DFT results

## SrIn2O4 [Pnma, #62], biaxial ε_∥ = -2%, (010) plane
PBEsol results
remark: without LO-TO splitting
top zone-centre optical mode: 607 cm⁻¹